Calculated properties

## (100)-oriented monoclinic Ba2Mg6In surface in C2/m, 5.3 Å film
HISS results
calculated VBM–CBM gap: 0.00 eV

## ZrGe5N8 in I-4
DFT-HSE06 results
calculated VBM–CBM gap: 2.88 eV

## MoRh2 in Pnma, (100) surface, 7.1 Å film
DFT-PBEsol results
calculated VBM–CBM gap: 0.00 eV
observed: bulk MoRh2 (ε, hexagonal, P63/mmc): band gap = 0 eV (a metal, no gap)

## (010)-oriented monoclinic Hg2Zn3Se3Te2 surface in Cm, 6.3 Å film
DFT-HSE06 results
calculated VBM–CBM gap: 2.06 eV

## rhombohedral SnInSbTe4 in R3m, 2D slab, 2 layers
DFT-HSE06 results
calculated VBM–CBM gap: 0.30 eV

## (10-10)-oriented trigonal Pt2AuSn6 surface in P-31m, 17.3 Å film
DFT (LDA) results
calculated VBM–CBM gap: 0.00 eV

## Ba2Zn, (110) thin film, about 12 Å thick, with Hf for the outermost Ba
DFT-HSE06 results
calculated VBM–CBM gap: 0.00 eV

## Rb2TiBr2Cl4 in I4/mmm
DFT-HSE06 results
calculated VBM–CBM gap: 3.12 eV